formula	space group	system	functional	remark	result
gaseous SnF4(NH3)	-	name: amminetetrafluorotin	G0W0@ωB97X-D3(BJ)//ωB97X-D3(BJ)	-	negative of the energy of occupied level 1 relative to vacuum, counted from the highest, degenerate levels grouped 13.9 eV
C interstitial near the SiO2/4H-SiC(11-20) interface	-	d = 0.7 Å into a-SiO2 (interface 2), coordination 1 C + 1 O for charge +2 and 1 O + 2 Si for charge -2	TASK	one site in one model; includes a wider rearrangement of the stack; the same calculation in HSE06 missed its lab check	ε(+2/0) − E_VBM, 4H-SiC 0.73 eV
amorphous oxide of In and Ga in the atomic ratio 3:1	-	O atom (bonded to 2 In and 2 Ga; to 1 In and 2 Ga without the defect; 3.97 Å from the defect) at an O vacancy with one H 3.7 Å away (charge -1; as H on metal; the missing O was bonded to 2 In and 1 Ga; the metals nearest to the vacant site are In at 2.0 Å, In at 2.0 Å, In at 3.4 Å, In at 3.4 Å and In at 3.5 Å)	r2SCAN meta-GGA	not checked against measurements; a learned potential made the glass; metals trap two of the electrons, and in HSE06 such forms are almost never as stable as charge +1; without the cell's charged background, about 0.2 eV higher per unit of positive charge; with the core hole its sign may differ	ΔEB(O 1s, initial state) with respect to the pristine-film O average -0.10 eV; O 1s binding energy shift without final-state effects, relative to the same atom in the absence of the defect -0.31 eV
TS3 structure on the aqueous-phase pathway for W–O scission of WO2(OH)-OWO2OH (a molecular model of WO3) by the HF2⁻ anion	-	1 further explicit water, etchant at 1 mol/L, a path on which the metal first binds the new group; at this point: W-O breaks	B3LYP-D4/C-PCM	-	interatomic distance r(W-O) for the bond to the departing group 3.228 Å; magnitude of the imaginary frequency ν‡ 39 cm^-1
O interstitial near the HfO2–Si(001) interface	-	0.9 Å into the amorphous HfO2 from interface 2, the lower (001) face of Si against HfO2, bonded to 1 Hf + 1 Si at charge 0, bonded to 1 Hf + 1 Si at charge -2	HSE06 hybrid DFT	one site in one model; its rebonding leaves an atom further out short of a bond; the defect moves or rebonds away from this site; this method missed its lab check	disproportionation energy U_eff for 2 D^q → D^(q+1) + D^(q−1), q = -1 -3.11 eV
clean nickel (111) surface	-	ordered monolayer of the carboxylic acid C5H10O2 (R-COOH → RCOO* + ½ H2, R = butyl), grafting density 3.85 molecules/nm², 1 per simulation cell	r²SCAN+rVV10 on rev-vdW-DF2 geometries	this kind of calculation missed its lab check; such changes were mostly too negative	coating-induced work function change -1.27 eV
ZrSi2 (zirconium disilicide)	Cmcm	V_Zr–B complex	r²SCAN+rVV10 on rescaled r²SCAN geometries	not checked against measurements	log₁₀(N_vac/N_host) for a trapped B fraction of 0.5 at T = 100 °C -21.4; log₁₀(N_vac/N_host) for a trapped B fraction of 0.5 at T = 400 °C -12.3; log₁₀(N_vac/N_host) for a trapped B fraction of 0.5 at T = 800 °C -8.1
monoclinic hafnium oxide	-	magnesium–titanium complex (Mg(Hf)–Ti(Hf)), charge -1, spin 1/2, about C1 symmetry, nucleus: Ti with 7 O at 1.78 to 2.40 Å, part of the defect, 4.2 Å from the atom with the most spin	r²SCAN on HSE06 geometries	this charge is never the stable one	Voronoi spin population of the atom -0.001 electrons
unpassivated Si(111) surface in the 2×2 adatom–rest-atom structure	-	Si atom (in Cl3Si; bonded to 3 Cl, and to Si of the surface) of reacted SiCl4 (split into Cl3Si (on Si) and Cl (on Si)), adsorbate coverage of 0.65 per nm²	r²SCAN ΔSCF on r²SCAN+rVV10 geometries	not checked against measurements; the real surface's full reconstruction is left out; other products may be lower	EB(Si 2p3/2) − EB(Si 2p3/2 of Si bonded to 4 Cl in gas-phase SiCl4) -2.92 eV; Si 2p3/2 initial-state shift vs. Si bound to 4 Cl in SiCl4(g) -0.85 eV; Si 2p3/2 final-state shift (screening part only) vs. Si bonded to 4 Cl in SiCl4(g) -2.07 eV
rutile TiO2 with 1 Y for Ti and 1 P for Ti in 16 formula units	-	lowest arrangement found, stress-free, space group P1, the ideal rutile cell's axes a ≤ b	DFT-LDA	not checked against measurements; the rutile cell can't hold a distortion that may lower it	a-axis lattice constant 4.590 Å; cell parameter along the b axis 4.604 Å; c-axis lattice constant 2.943 Å; V per formula unit 31.09 Å^3; maximum lattice angle deviation from 90° 0.6 deg
alpha-alumina	-	carbon–gallium complex (C(O)–Ga(Al)), charge -1, spin 1/2, about C1 symmetry, nucleus: Al with 5 O at 1.88 to 2.05 Å and 1 C at 1.89 Å, 1.89 Å from the atom with the most spin	HSE06 hybrid DFT	the isotropic part lacks core polarization	principal ²⁷Al hyperfine coupling of smallest magnitude -13.9 MHz; principal ²⁷Al hyperfine coupling of second-largest magnitude -22.6 MHz; ²⁷Al principal hyperfine constant Aii (largest in magnitude) -23.2 MHz
magnesium-doped GaAlAs2 (P-4m2) containing 3.4×10²⁰ cm⁻³ of substitutional Mg_Ga (3.12% of that sublattice)	-	ordered alloy phase, periodic dopants in the neutral charge state, undoped r2SCAN lattice vectors, spin-orbit effects omitted	r2SCAN meta-GGA	not checked against measurements	change in VBM energy due to doping, with the host atom cores as reference 0.037 eV; unfolded spectral weight of the valence band maximum 96 %; magnesium character of the valence band edge 0.4 %; dopant-induced CB edge shift (host-core reference) 0.047 eV; spectral weight retained by the conduction band edge 95 %; Mg contribution to the conduction band minimum 0.1 %